First-principles data

trigonal In2AuKSeS3 (P3m1), elements: Au and K / r2SCAN+rVV10 / formation energy E_f of the most favorable Au–K swap defect: 0.78 eV